formula & space group & system & theory & remark & DOS near EF (about ±0.4 eV) [states/eV per atom] \\
\hline
ordered Hf0.75Ti0.25N & R-3m & - & rSCAN & - & 0.322 \\
PtNi3Al4 & C2/m & - & PBE & - & 0.398 \\
TaNb3Se8 & P2/m & - & r²SCAN & - & 0.611 \\
cubic perovskite BaMoO3 & - & O-site N, 4.17% N & PBEsol & - & 0.346 \\
Hf4CN3 & R-3m & - & rSCAN & - & 0.253 \\
NbW2Mo2 & I4mm & Pb substituting for Mo (next to 4 Nb and 4 W), 10% Pb & LDA & - & 0.569 \\
Ru5Pt3 & Pmm2 & - & PBE & - & 1.196 \\
Ag9Ga2Sn & P-3 & neutral Sn antisite on the Ga site, 36-atom cell & r²SCAN & - & 0.294 \\
Hf3Zr2C5 & R-3m & N substituting for C (next to 6 Zr), 20% N & LAK & - & 0.139 \\
LiAc4HgGe2 & R-3m & - & PBEsol & - & 0.845 \\
Pt3SeS5 & P3m1 & - & PBE+D3(BJ) & - & 0.152 \\
ordered Sn0.2Ge0.8 & C2/m & neutral H interstitial, 30-atom cell & WC & doubtful & 0.130 \\